Computed values

GeHf3O8 [Cmmm]
functional: WC
calculated lowest direct bandgap: 2.324 eV

Ti2Si2N4SO [Cm]
functional: PBEsol
remark: doubtful: the k-points may have missed a band edge, or a crossing of bands
calculated VBM–CBM gap: 1.9 eV

PtPdSi2 [Pmn21], ε_[100] = +1.6%, uniaxial
functional: PBE
DOS within ~0.2 eV of E_F: 0.226 states/eV per atom

epsilon-Ag3Sn [Pmmn], +1.2% equibiaxial strain in (001)
functional: PBEsol
remark: doubtful
energy relative to the unstrained structure: 2.083 meV per atom

NbP [I41md], -2% equibiaxial strain in (001)
functional: PBEsol
energy relative to the unstrained structure: 15.30 meV per atom
average of the two in-plane principal stresses (tension taken as positive): -7.747 GPa

SiCO4 [C2221], -3.6% uniaxial strain along [001], other dimensions held
functional: MACE-MPA-0 (machine-learned potential)
energy relative to the unstrained structure: 4.085 meV per atom
longitudinal stress in uniaxial tension (+) or compression (−): -3.543 GPa

Mg3SeTe2 [P3m1]
functional: PET-OMAD-S (machine-learned potential)
shear modulus (VRH average): 11.11 GPa
E_VRH: 30.31 GPa
elastic stiffness constant C11: 55.69 GPa
elastic stiffness constant C12: 30.76 GPa
elastic stiffness constant C13: 25.50 GPa
elastic stiffness constant C33: 58.78 GPa

Ca2TaSnO6 [P4/mmm]
functional: SevenNet-l3i5 (machine-learned potential)
atomic volume: 13 Å3/atom